Calculated properties

B<sub>3</sub>Ba<sub>3</sub>O<sub>9</sub>Y in R-3, #148, (11-20) surface, top layer BaO, then Ba by r²SCAN -> surface formation energy 0.83 J/m²
BiO<sub>3</sub>Y in Pnma, #62, (001) surface, top layer 2 O, then O by r²SCAN -> surface formation energy 0.90 J/m²
Cd<sub>2</sub>Mg<sub>2</sub>Se<sub>3</sub>Te in C2, #5, (30-1) surface, top layer Cd2Mg2Se3Te, then Cd2Mg2Se3Te by r2SCAN+rVV10 -> surface formation energy 0.52 J/m²
PtIn in C2/m, (31-3) surface, ending in In over In and Pt5In by r²SCAN -> surface formation energy 1.08 J/m²
Al<sub>2</sub>La<sub>4</sub>O<sub>9</sub> in P2<sub>1</sub>/c, #14, (001) surface, top layer 2 O, then La, La, O, a half layer of O and Al by r²SCAN -> surface formation energy 1.38 J/m²
Hg<sub>4</sub>Pt in Im-3m, #229, (100) surface, top layer a half layer of Hg, then Pt by r²SCAN -> surface formation energy 0.80 J/m²
Nb<sub>10</sub>Si<sub>7</sub> in P-31m, #162, (10-11) surface, top layer Nb, then Si by r²SCAN -> surface formation energy 2.21 J/m²
Zn2InPN4 in Pmn21, (120) surface, ending in Zn over N, In (out of InN), N (out of InN) and ZnPN2 by r²SCAN -> surface formation energy 1.42 J/m²
Br<sub>12</sub>NiSc<sub>7</sub> in R-3, #148, (11-20) surface, top layer Br, then Br, Br and Sc by r2SCAN+rVV10 -> surface formation energy 0.28 J/m²
B<sub>4</sub>BaO<sub>12</sub>Sb<sub>2</sub> in C2/c, #15, (10-1) surface, top layer a half layer of O, then a half layer of O, B, a half layer of O, O, O, a half layer of O and B by r²SCAN -> surface formation energy 0.89 J/m²
BaGa<sub>2</sub>Sb<sub>2</sub> in Pnma, #62, (100) surface, top layer Ga, then Ba by r2SCAN+rVV10 -> surface formation energy 0.57 J/m²
ThCr2Si2-type Co<sub>2</sub>LaP<sub>2</sub> in I4/mmm, #139, (001) surface, top layer a half layer of La, then P by r²SCAN -> surface formation energy 1.23 J/m²
GdTe in Fm-3m, #225, (110) surface, top layer a half layer of GdTe, then GdTe by r2SCAN+rVV10 -> surface formation energy 1.05 J/m²
thortveitite-type Sc2Ge2O7 in C2/m, (010) surface, ending in Sc over 2 O by r²SCAN -> surface formation energy 1.40 J/m²
CaBi2O4 in C2/m, (10-1) surface, ending in O over O and Bi by r²SCAN -> surface formation energy 0.42 J/m²
AsSc<sub>3</sub>Se<sub>2</sub> in Immm, #71, (011) surface, top layer a half layer of Sc, then Se, Sc and As by r²SCAN -> surface formation energy 1.05 J/m²
C15 HfZn<sub>2</sub> in Fd-3m, #227, (110) surface, top layer a half layer of Zn, then HfZn by r²SCAN -> surface formation energy 1.80 J/m²
BaPtAsO6 in P312, (0001) surface, ending in half a plane of Ba over 3 O by r²SCAN -> surface formation energy 0.86 J/m²
TiGe2 in Cmcm, (001) surface, ending in half a plane of TiGe2 over TiGe2 by r²SCAN -> surface formation energy 1.19 J/m²
Hg3CdSe4 in Pmn21, (110) surface, ending in HgSe over HgSe, HgSe and CdSe by r2SCAN+rVV10 -> surface formation energy 0.27 J/m²
Pt2RhSb in P4/mmm, (111) surface, ending in Pt2RhSb over Pt2RhSb by r²SCAN -> surface formation energy 1.16 J/m²
N<sub>2</sub>NbTi in P4/mmm, #123, (100) surface, top layer a half layer of NbN, then TiN by r²SCAN -> surface formation energy 1.92 J/m²
Mg2RuH6 in Fm-3m, (111) surface, ending in MgH3 over Ru by r²SCAN -> surface formation energy 0.49 J/m²
F<sub>6</sub>RbSb in R-3, #148, (01-12) surface, top layer F, then F by r²SCAN -> surface formation energy 0.15 J/m²
Ba<sub>2</sub>IrPtZn<sub>6</sub> in Fm-3m, #225, (111) surface, top layer a half layer of Pt, then BaZn<sub>3</sub> by r²SCAN -> surface formation energy 0.98 J/m²
A15 GaMo<sub>3</sub> in Pm-3n, #223, (110) surface, top layer a half layer of Ga, then Mo by r²SCAN -> surface formation energy 2.81 J/m²
half-Heusler AuErSn, (110) surface, top layer AuErSn, then AuErSn by r²SCAN -> surface formation energy 1.41 J/m²
GeSiTi in Cmcm, #63, (001) surface, top layer a half layer of GeSiTi, then GeSiTi by r²SCAN -> surface formation energy 1.52 J/m²
C<sub>3</sub>Ga<sub>2</sub>V<sub>5</sub> in R-3m, #166, (01-12) surface, top layer Ga, then V, V, C and VC by r²SCAN -> surface formation energy 2.05 J/m²
SrTe3O8 in P42/m, (110) surface, ending in half a plane of Sr over O by r²SCAN -> surface formation energy 0.63 J/m²
C<sub>3</sub>OZr<sub>4</sub> in Cmmm, #65, (110) surface, top layer a half layer of CO, then 2 Zr by r²SCAN -> surface formation energy 2.54 J/m²
Ba5Au2In in I4/mcm, (001) surface, ending in half a plane of In over 2 Ba by r²SCAN -> surface formation energy 0.46 J/m²